Relaxed structures from a DFT study of the gas-phase ligand exchange PtH2(CH3)Cp + AlH3 → PtH3Cp + AlH2(CH3)

They can include metastable forms and fragments. Learned potentials proposed many of the starting structures.

A free molecule (6 C, 10 H and 1 Pt atoms, singlet), relaxed in ωB97X-D3(BJ):
17
pbc="F F F"
Pt 0.442 0.634 0.055
C -0.899 2.145 -0.336
H -0.446 3.144 -0.29
H -1.317 1.999 -1.344
H -1.714 2.098 0.403
C 0.913 -1.384 1.072
H 1.586 -1.453 1.926
C -0.506 -1.182 1.134
H -1.106 -1.099 2.038
C -0.993 -1.168 -0.208
H -2.032 -1.025 -0.504
C 0.105 -1.348 -1.096
H 0.052 -1.409 -2.182
C 1.29 -1.483 -0.295
H 2.3 -1.649 -0.669
H 1.37 1.527 -0.799
H 0.957 1.652 1.096

A free molecule (5 C, 8 H and 1 Pt atoms, singlet), relaxed in ωB97X-D3(BJ):
14
pbc="F F F"
Pt -0.458 1.076 0.141
C 0.409 -0.834 1.107
H 0.502 -0.939 2.188
C -0.729 -1.204 0.327
H -1.638 -1.674 0.698
C -0.428 -0.904 -1.043
H -1.085 -1.081 -1.894
C 0.874 -0.339 -1.101
H 1.391 -0.015 -2.003
C 1.396 -0.289 0.237
H 2.385 0.064 0.528
H -0.884 1.897 1.381
H 0.034 2.497 -0.228
H -1.768 1.745 -0.339

The products' complex (1 Al, 6 C, 13 H and 1 Pt atoms, singlet), relaxed in ωB97X-D3(BJ):
21
pbc="F F F"
Pt 0.298 -0.063 0.766
C 1.031 2.847 -1.621
H 0.798 3.531 -0.787
H 0.905 3.425 -2.554
H 2.1 2.585 -1.548
C -0.6 -1.689 2.118
H -0.593 -1.62 3.206
C -1.623 -1.206 1.258
H -2.537 -0.701 1.568
C -1.243 -1.494 -0.097
H -1.819 -1.257 -0.991
C 0.016 -2.165 -0.059
H 0.579 -2.496 -0.931
C 0.428 -2.276 1.304
H 1.339 -2.753 1.663
H 1.491 0.439 -0.091
H -0.211 1.407 0.688
Al -0.133 1.265 -1.63
H -1.715 1.484 -1.473
H 1.204 0.726 1.75
H 0.285 0.011 -2.541

The reactants' complex (1 Al, 6 C, 13 H and 1 Pt atoms, singlet), relaxed in ωB97X-D3(BJ):
21
pbc="F F F"
Pt 0.631 0.238 -0.101
C 1.424 -1.493 0.722
H 0.6 -2.187 0.937
H 2.131 -1.981 0.041
H 1.94 -1.229 1.656
C -1.604 0.714 0.044
H -2.373 0.114 -0.439
C -0.943 1.861 -0.523
H -1.116 2.262 -1.521
C -0.04 2.372 0.445
H 0.613 3.235 0.317
C -0.105 1.532 1.609
H 0.451 1.672 2.534
C -1.093 0.525 1.357
H -1.381 -0.275 2.039
H 1.034 -0.327 -1.505
H 2.149 0.479 -0.291
Al -0.471 -1.735 -1.726
H -1.265 -0.816 -2.769
H 0.765 -2.584 -2.274
H -1.347 -2.379 -0.554

An intermediate (1 Al, 6 C, 13 H and 1 Pt atoms, singlet), relaxed in ωB97X-D3(BJ):
21
pbc="F F F"
Pt -0.556 -0.173 -1.075
C -0.741 1.301 0.711
H 0.018 2.03 0.407
H -1.535 1.965 1.144
H -0.387 0.726 1.572
C 1.096 -1.593 1.129
H 0.697 -2.284 1.874
C 1.01 -1.761 -0.251
H 0.699 -2.672 -0.763
C 1.582 -0.567 -0.881
H 2.055 -0.585 -1.867
C 2.127 0.223 0.216
H 2.642 1.178 0.092
C 1.824 -0.387 1.412
H 2.035 0.005 2.408
H -0.399 -1.063 -2.343
H -0.754 0.921 -2.125
Al -2.605 0.914 -0.162
H -2.129 -0.428 -1.394
H -3.505 0.092 0.852
H -3.174 2.159 -0.958
